{"compound": "crystalline PtW/amorphous ZrO₂", "method": "r2SCAN with HSE06 band edges", "remark": "a learned potential made the glass; doubtful", "p-type SBH [eV]": 3.487}
{"compound": "rhombohedral RbHoS₂(0001)/α-Li₃N(101̄0) interface", "method": "r2SCAN+rVV10 with HSE06 band edges", "remark": "4f levels left out", "barrier height for holes going from RbHoS₂ to Li₃N [eV]": 0.06, "barrier height for electrons going from Li₃N to RbHoS₂ [eV]": 1.21}
{"compound": "Pm-3m FeNi3(110) on C2/m NbTe2(20-1)", "method": "r2SCAN+rVV10", "W_sep [J/m²]": 1.75, "smallest cross-interface atomic separation [Å]": 2.37, "contact potential difference (CPD) [eV]": -0.68}
{"compound": "β-Ga₁.₇₅In₀.₂₅O₃–β-Al₁.₂₅In₀.₅Ga₀.₂₅O₃ heterointerface on β-Ga₂O₃(010)", "method": "a dielectric-dependent hybrid + spin-orbit coupling", "remark": "this method failed a lab check: barrier for holes", "barrier height for holes going from β-Ga1.75In0.25O3 to β-Al1.25In0.5Ga0.25O3 [eV]": 0.114}
{"compound": "cubic PbTe(100)/cubic SiC₂N₄(100) interface", "method": "r2SCAN+rVV10", "W_sep [J/m²]": 0.33, "smallest cross-interface atomic separation [Å]": 2.34, "interface dipole potential [eV]": -2.08}
{"compound": "amorphous In0.6Sr0.4O1.3 on 4H-SiC", "method": "DFT (r2SCAN)", "remark": "a learned potential made the glass", "density of the insulating layer [g/cm^3]": 5.531, "gate dielectric optical permittivity ε_opt": 3.807}
{"compound": "Au on an InAlAs₂(110) substrate", "method": "DFT (r2SCAN)", "specific interface energy γi [J/m²]": 0.49}
{"compound": "tetragonal CoSn₂(100)/cubic Rb₂TeCl₆(111) stack", "method": "r2SCAN+rVV10 with HSE06 band edges", "remark": "this method failed a lab check: a barrier's change between two metals on one substrate", "n-type SBH [eV]": 0.73, "p-type SBH [eV]": 2.34}
{"compound": "cubic TiW(100) [bcc (100)]/trigonal PtSe₂(0001) interface", "method": "r2SCAN+rVV10", "W_sep [J/m²]": 2.69, "smallest cross-interface atomic separation [Å]": 2.44, "contact potential difference (CPD) [eV]": -1.11}
{"compound": "Cmcm BaPd(010) on P6/mmm TaB2(10-11)", "method": "r2SCAN+rVV10", "W_sep [J/m²]": 1.35, "smallest cross-interface atomic separation [Å]": 2.87, "contact potential difference (CPD) [eV]": -2.39}
{"compound": "Ba on AlGaSb2(110)", "method": "DFT (r2SCAN)", "specific interface energy γi [J/m²]": -1.98}
{"compound": "cubic CdTe(110)/half-Heusler NdPdBi(110) interface", "method": "r2SCAN+rVV10", "W_sep [J/m²]": 1.37, "smallest cross-interface atomic separation [Å]": 2.81, "interface dipole potential [eV]": 0.68}
{"compound": "Y₃Ge₅ on an InGaAs₂(110) substrate", "method": "r2SCAN with HSE06 band edges", "remark": "this method failed a lab check: a barrier's change between two contacts on one III–V crystal; this method failed a lab check: a barrier's change between two nitrides or other such compounds on Si or Ge", "n-type SBH [eV]": 0.04, "p-type SBH [eV]": 0.48}
{"compound": "AuNi/amorphous ZrO₂", "method": "r2SCAN with HSE06 band edges", "remark": "a learned potential made the glass; doubtful", "p-type SBH [eV]": 3.307}
{"compound": "TiAl(101)/MgB₂(101̄1) (aluminium diboride structure) interface", "method": "r2SCAN+rVV10", "interface distance d_int [Å]": 1.78}
{"compound": "cubic YN(100)/tetragonal ZrO₂(001) interface", "method": "r2SCAN+rVV10 with HSE06 band edges", "barrier height for holes going from YN to ZrO₂ [eV]": 2.50, "barrier height for electrons going from ZrO₂ to YN [eV]": -2.13}
{"compound": "Pb on ZnTe(001)", "method": "DFT (r2SCAN)", "specific interface energy γi [J/m²]": 0.32}
{"compound": "1L InSe on a Mg(0001) electrode", "method": "r2SCAN+rVV10", "remark": "the sheet didn't stay whole", "unrelaxed work of adhesion [J/m²]": 1.003, "vertical distance between the monolayer and the surface [Å]": 2.728, "contact work function [eV]": 3.853, "change in vacuum level upon adsorption of the 2D material [eV]": 0.666}
{"compound": "Pm-3n Cr3Si(110) on F-43m ZnS(110)", "method": "r2SCAN+rVV10", "remark": "this method failed a lab check: work of separation", "W_sep [J/m²]": 2.35}
{"compound": "hexagonal MgB₂(101̄0)/tetragonal BaAu₂O₄(112) stack", "method": "r2SCAN+rVV10 with HSE06 band edges", "remark": "this method failed a lab check: a barrier's change between two metals on one substrate", "n-type SBH [eV]": 1.16, "p-type SBH [eV]": 1.84}
{"compound": "P_Ge at the PtGe₂(100)/Ge(001) interface", "system": "at a coverage of 1.55 × 10¹⁴ atoms cm⁻²", "method": "DFT (r2SCAN)", "remark": "the Fermi level reaches a band edge; a lone dopant may differ; an idealized interface; this method failed its lab check", "n-type Schottky barrier height [eV]": 0.48, "hole Schottky barrier height [eV]": -0.13}
{"compound": "trigonal PtSe₂(0001)/rhombohedral LaAlO₃(0001) interface", "method": "r2SCAN+rVV10", "remark": "this method failed a lab check: work of separation", "W_sep [J/m²]": 0.34}
{"compound": "Ta₂AlC on an AlGaN₂(101̄0) substrate", "method": "DFT (r2SCAN)", "specific interface energy γi [J/m²]": -0.09}
{"compound": "PtSn2 on AlP(110)", "method": "DFT (r2SCAN)", "specific interface energy γi [J/m²]": 0.88}